Calculations on HfZr2Pt9 in P4/mmm with DFT (r2SCAN) yield a mean interband ε2 from 800 to 2500 nm of 11.